| formula | space group | system | theory | remark | result |
|---|---|---|---|---|---|
| NbP (niobium phosphide) | P-6m2 | - | GGA-PBEsol | - | lattice parameter a 3.291 Å; lattice parameter c 3.321 Å |
| C15 Co$_2$Zr | Fd-3m | Nb-on-Zr substitution (Nb$_{\mathrm{Zr}}$), 12.5% Nb doping | LDA (VWN) | - | DOS within ~0.4 eV of E$_F$ 1.294 states/eV per atom |
| W-Mo compound W$_5$Mo$_2$ | C2/m | (110) surface, film thickness 4.3 Å | MS2 | doubtful: it includes the strain energy of another functional's geometry | γ$_{surf}$ 3.68 J/m² |
| ordered Mg$_{0.375}$Zn$_{0.625}$Te | Pmm2 | Al-on-Zn substitution (Al$_{\mathrm{Zn}}$) (site 3 of 3), on 1 of 10 sublattice sites | r²SCAN | - | theoretical maximum gap around the Fermi energy 1.905 eV; theoretical HOMO-LUMO gap 0.000 eV |